Compound & System & Theory & Remark & Result \\
\hline
(0001) surface of β-Si3N4 terminated by NH2 (6.0 nm⁻²) and NH (6.0 nm⁻²) & etch step (*N)2(*NH)Ti(NH2) + HCl(g) → (*N)2(*NH)TiCl + NH3(g) (HCl replacing NH2; Ti in place of the reacting Si atom), 1.50 nm² supercell & r²SCAN+rVV10 & the saddle covers only a later part of the step & Ti-Cl distance at the transition state (a bond that the reaction forms) 2.47 Å; N-H distance at the transition state (a bond that the reaction forms) 1.02 Å; scissile Cl–H bond length in the transition structure 2.84 Å; scissile Ti–N bond length in the transition structure 2.78 Å \\
clean Ru(0001) & reaction TiCl2* → TiCl* + Cl* (further dissociation; following TiCl4 → TiCl3* + Cl* and then TiCl3* → TiCl2* + Cl*; the grafted Ti is bonded to four Ru of the surface), surface cell area 1.01 nm² & r²SCAN+rVV10 & - & TS bond length of the Ti–Cl bond that is cleaved 3.34 Å; lower limit of the transition-state imaginary frequency 93 cm⁻¹ \\
Ti(0001) with its terrace covered by 5.1 Cl per nm² & etch step *TiCl3 + *Cl → TiCl4(g) (the Ti is an adatom, and takes Cl from the terrace), surface unit cell of 1.19 nm² & r²SCAN+rVV10 & r2SCAN+rVV10's magnetism here may be an artefact & interatomic Ti-Cl distance in the activated complex (bond made by the reaction) 2.90 Å; Ti–Cl separation at the saddle point (shortest of 3 bonds broken in the reaction) 2.38 Å; Ti–Cl separation at the saddle point (longest of 3 bonds broken in the reaction) 3.35 Å; lower limit of the imaginary vibrational frequency at the transition state 85 cm⁻¹ \\